Computed values

Task: estimate the DFT-r2SCAN result for Pb₂SnTiO₆ [P4/mmm].
Answer: onset of strong absorption (10 per μm) 3.570 eV, reflectance at 589 nm 20.94 %, refractive index at 589 nm 2.687, extinction coefficient at 589 nm 0.000, refractive index at 193 nm 2.596 and extinction coefficient at 193 nm 1.510

Q: What does GW (G0W0@r²SCAN) give for AuZnI₃ [C2/m] (in the InZnI₃ lattice) (remark: doubtful: a control may not isolate what it is meant to, or may not be quite as described)?
A: The onset of strong absorption (10 per μm) is 4.179 eV, the reflectance at 589 nm is 12.56 %, the refractive index at 589 nm is 2.098, the extinction coefficient at 589 nm is 0.000, the refractive index at 193 nm is 2.592 and the extinction coefficient at 193 nm is 1.165.

Task: estimate the DFT-HSE06 result for ordered AlSb₀.₅P₀.₅ [I-42d] (pressure: 1 GPa).
Answer: onset of strong absorption (10 per μm) 3.041 eV, reflectance at 589 nm 27.29 %, refractive index at 589 nm 3.186, extinction coefficient at 589 nm 0.076, refractive index at 193 nm 1.482 and extinction coefficient at 193 nm 2.767

Task: estimate the DFT-PBEsol result for YLuC₃N₆ [Cm].
Answer: onset of strong absorption (10 per μm) 3.698 eV, reflectance at 589 nm 17.77 %, refractive index at 589 nm 2.458, extinction coefficient at 589 nm 0.000, refractive index at 193 nm 1.937 and extinction coefficient at 193 nm 1.641

Q: What does DFT-HSE06 give for GeTiO₃ [P4mm]?
A: The onset of strong absorption (10 per μm) is 4.266 eV, the reflectance at 589 nm is 14.88 %, the refractive index at 589 nm is 2.256, the extinction coefficient at 589 nm is 0.000, the refractive index at 193 nm is 2.873 and the extinction coefficient at 193 nm is 0.961.

Task: estimate the revM11 result for CsSrBr₃ (cesium strontium bromide) [P4/mbm].
Answer: onset of strong absorption (10 per μm) 10.15 eV, reflectance at 589 nm 4.213 %, refractive index at 589 nm 1.516, extinction coefficient at 589 nm 0.000, refractive index at 193 nm 1.612 and extinction coefficient at 193 nm 0.000

Task: estimate the DFT-r2SCAN result for Pb6S2SeTe3 [C2/m] (+1.5% biaxial strain in the (001) plane, other dimensions held).
Answer: onset of strong absorption (10 per μm) 1.657 eV, reflectance at 589 nm 56.49 %, refractive index at 589 nm 6.424, extinction coefficient at 589 nm 1.986, refractive index at 193 nm 0.871 and extinction coefficient at 193 nm 1.268

Task: estimate the r²SCAN+D3(BJ) result for SbGaCl6 [C2].
Answer: onset of strong absorption (10 per μm) 3.454 eV, reflectance at 589 nm 14.22 %, refractive index at 589 nm 2.211, extinction coefficient at 589 nm 0.000, refractive index at 193 nm 1.666 and extinction coefficient at 193 nm 1.560